amorphous HfO2 with 6.7 OH/nm², reaction MoCl5 → MoCl4* + Cl*, 10 Pa gas pressure, 1.19 nm² cell by transition-state theory on r2SCAN+rVV10 (remark: this method missed its lab check on sticking probabilities; includes a rearrangement of the surface; one patch of a glass that a learned potential made; other bonds change too) → log10 of the net turnover frequency in s⁻¹ at 150 °C, neglecting competing reactions 4.2, log10 of the net turnover frequency in s⁻¹ at 250 °C, neglecting competing reactions 4.1, log10 of the net turnover frequency in s⁻¹ at 350 °C, neglecting competing reactions 4.1, log10 of the net turnover frequency in s⁻¹ at 450 °C, neglecting competing reactions 3.9
bare Ru(0001), reaction [C4H7O]* + Ru(dmbd)(CO)3 → [C4H7O]Ru(dmbd)(CO)2* + CO (Ru(dmbd)(CO)3 = tricarbonyl(2,3-dimethylbutadiene)ruthenium) at a full inhibitor layer of butanal (bound by butanal → C4H7O* + ½ H2; 3.8 per nm²), 1.57 nm² cell, gas at 10 Pa by transition-state theory on rev-vdW-DF2//r2SCAN+rVV10 (remark: not checked against measurements; a spectator ligand has slipped on or left its metal; from a constrained structure, not a true saddle; the constraint may raise the top; the products lie above the transition state; with estimated vibrations) → log10 of the net turnover frequency in s⁻¹ at 150 °C, neglecting competing reactions -29.5, log10 of the net turnover frequency in s⁻¹ at 250 °C, neglecting competing reactions -24.0, log10 of the net turnover frequency in s⁻¹ at 350 °C, neglecting competing reactions -20.3
amorphous Al2O3 with 7.2 OH/nm², reaction [C3H4F3S]* + MoO2Cl2 → Cl* + [C3H4F3S]MoO2Cl at a full inhibitor layer of CF3C2H4SH (bound by CF3C2H4SH + OH* → C3H4SF3* + H2O; 2.7 per nm²), 10 Pa gas pressure, 1.11 nm² cell by transition-state theory on optB88-vdW//r2SCAN+rVV10 (remark: not checked against measurements; no saddle was found; one patch of a glass that a learned potential made; the products lie above the transition state; the slab has a lower form; with estimated vibrations) → log10 of the net turnover frequency in s⁻¹ at 250 °C, neglecting competing reactions 4.1, log10 of the net turnover frequency in s⁻¹ at 400 °C, neglecting competing reactions 4.1, log10 of the net turnover frequency in s⁻¹ at 550 °C, neglecting competing reactions 4.1
amorphous SiO2 with 4.1 OH per nm², reaction [CHO2]* + Ru(EtCp)2 → EtCp* + [CHO2]Ru(EtCp) (Ru(EtCp)2 = bis(ethylcyclopentadienyl)ruthenium) at a full inhibitor layer of HCOOH (bound by HCOOH + OH* → CHO2* + H2O; 4.1 per nm²), less one molecule per cell,, 1.45 nm² cell, gas at 10 Pa by transition-state theory on rev-vdW-DF2//r2SCAN+rVV10 (remark: not checked against measurements; from a constrained structure, not a true saddle; one patch of a glass that a learned potential made; the constraint may raise the top; the separated products may be too high; the slab has a lower form; with estimated vibrations) → log10 of the net turnover frequency in s⁻¹ at 150 °C, neglecting competing reactions -36.7, log10 of the net turnover frequency in s⁻¹ at 250 °C, neglecting competing reactions -30.3, log10 of the net turnover frequency in s⁻¹ at 350 °C, neglecting competing reactions -25.9
bare NiAl(110) surface, reaction MoCl5 → MoCl4* + Cl*, 10 Pa gas pressure, 0.92 nm² cell by transition-state theory on r2SCAN+rVV10 (remark: this method missed its lab check on sticking probabilities; a higher saddle may lie on the way; an upper limit; no saddle was found) → log10 of the net turnover frequency in s⁻¹ at 150 °C, neglecting competing reactions 4.2, log10 of the net turnover frequency in s⁻¹ at 250 °C, neglecting competing reactions 4.1, log10 of the net turnover frequency in s⁻¹ at 350 °C, neglecting competing reactions 4.1, log10 of the net turnover frequency in s⁻¹ at 450 °C, neglecting competing reactions 4.1
Cl-terminated Si0.5Ge0.5(100)-(2×1) (one Cl per dimer atom), reaction Cl* + AsH3 → AsH2* + HCl, 10 Pa gas pressure, 1.22 nm² cell by transition-state theory on rev-vdW-DF2//r2SCAN+rVV10 (remark: this method missed its lab check on sticking probabilities; one random arrangement of the alloy) → log10 of the net turnover frequency in s⁻¹ at 150 °C, neglecting competing reactions -9.3, log10 of the net turnover frequency in s⁻¹ at 250 °C, neglecting competing reactions -7.3, log10 of the net turnover frequency in s⁻¹ at 350 °C, neglecting competing reactions -5.9, log10 of the net turnover frequency in s⁻¹ at 450 °C, neglecting competing reactions -4.9
clean (110) surface of molybdenum, reaction AlEt3 → AlEt2* + Et* (AlEt3 = triethylaluminium) at a full inhibitor layer of aniline (bound by aniline → C6H6N* + ½ H2; 2.6 per nm²), less one molecule per cell,, 10 Pa gas pressure, 1.54 nm² cell by transition-state theory on optB88-vdW//r2SCAN+rVV10 (remark: not checked against measurements; an unconfirmed saddle; the product can fall back, so it assumes a further step that takes 1 s; with estimated vibrations) → log10 of the net turnover frequency in s⁻¹ at 150 °C, neglecting competing reactions -1.7, log10 of the net turnover frequency in s⁻¹ at 250 °C, neglecting competing reactions -1.3, log10 of the net turnover frequency in s⁻¹ at 350 °C, neglecting competing reactions -1.3
β-Si3N4(0001) with 6.0 OH and 6.0 NH per nm², reaction C3H9Si* + H2 → C3H10Si + H* at a full inhibitor layer of (dimethylamino)trimethylsilane (bound by SiMe3(NMe2) + H* → SiC3H9* + C2H7N; 2.0 per nm²), 1.50 nm² cell, gas at 10 Pa by transition-state theory on optB88-vdW//r2SCAN+rVV10 (remark: r2SCAN+rVV10 missed its lab check on layers' densities and losses; the slab has a lower form) → log10 of the net turnover frequency in s⁻¹ at 150 °C, neglecting competing reactions -28.7, log10 of the net turnover frequency in s⁻¹ at 250 °C, neglecting competing reactions -22.7, log10 of the net turnover frequency in s⁻¹ at 350 °C, neglecting competing reactions -18.6, log10 of the net turnover frequency in s⁻¹ at 450 °C, neglecting competing reactions -15.6
clean (110) surface of tungsten, reaction Hf(OtBu)4 → C16H35HfO4* + H* (by C-H scission; Hf(OtBu)4 = tetrakis(tert-butoxo)hafnium) at a full inhibitor layer of butylphosphonic acid (bound by BuPO3H2 → PC4H10O3* + ½ H2; 5.4 per nm²), less one molecule per cell,, 10 Pa gas pressure, 1.48 nm² cell by transition-state theory on rev-vdW-DF2//r2SCAN+rVV10 (remark: not checked against measurements; from a constrained structure, not a true saddle; the final products' energy is unknown; the reference layer relaxed to a lower form; with estimated vibrations) → log10 of the net turnover frequency in s⁻¹ at 150 °C, neglecting competing reactions -57.6, log10 of the net turnover frequency in s⁻¹ at 250 °C, neglecting competing reactions -48.0, log10 of the net turnover frequency in s⁻¹ at 350 °C, neglecting competing reactions -41.5
bare TiN(100) surface, reaction [C4H7O]* + Ru(EtCp)2 → EtCp* + [C4H7O]Ru(EtCp)* (Ru(EtCp)2 = bis(ethylcyclopentadienyl)ruthenium) at a full inhibitor layer of butanal (bound by butanal → C4H7O* + ½ H2; 5.6 per nm²), 10 Pa gas pressure, 1.78 nm² cell by transition-state theory on optB88-vdW//r2SCAN+rVV10 (remark: not checked against measurements; a structure isn't fully relaxed; from a constrained structure, not a true saddle; the final products' energy is unknown; with estimated vibrations) → log10 of the net turnover frequency in s⁻¹ at 150 °C, neglecting competing reactions -81.2, log10 of the net turnover frequency in s⁻¹ at 250 °C, neglecting competing reactions -65.9, log10 of the net turnover frequency in s⁻¹ at 350 °C, neglecting competing reactions -55.4
amorphous Ta2O5 with 4.7 OH/nm², reaction Ru(tmm)(CO)3 → Ru(tmm)(CO)2* + CO (Ru(tmm)(CO)3 = tricarbonyl(trimethylenemethane)ruthenium) at a full inhibitor layer of trimethoxy(propyl)silane (bound by Si(nPr)(OMe)3 + H* → SiC5H13O2* + CH4O; 1.6 per nm²), 10 Pa gas pressure, 1.27 nm² cell by transition-state theory on optB88-vdW//r2SCAN+rVV10 (remark: not checked against measurements; an unconfirmed saddle; one patch of a glass that a learned potential made; the slab has a lower form; with estimated vibrations) → log10 of the net turnover frequency in s⁻¹ at 150 °C, neglecting competing reactions -10.2, log10 of the net turnover frequency in s⁻¹ at 250 °C, neglecting competing reactions -8.4, log10 of the net turnover frequency in s⁻¹ at 350 °C, neglecting competing reactions -7.2
bare Cu(111), reaction Ru(tmm)(CO)3 → Ru(tmm)(CO)2* + CO* (Ru(tmm)(CO)3 = tricarbonyl(trimethylenemethane)ruthenium) at a full inhibitor layer of butylamine (bound by BuNH2 → C4H10N* + ½ H2; 6.1 per nm²), less one molecule per cell,, 1.48 nm² cell, gas at 10 Pa by transition-state theory on optB88-vdW//r2SCAN+rVV10 (remark: not checked against measurements; an unconfirmed saddle; the product can fall back, so it assumes a further step that takes 1 s; with estimated vibrations) → log10 of the net turnover frequency in s⁻¹ at 150 °C, neglecting competing reactions -42.2, log10 of the net turnover frequency in s⁻¹ at 250 °C, neglecting competing reactions -36.7, log10 of the net turnover frequency in s⁻¹ at 350 °C, neglecting competing reactions -32.9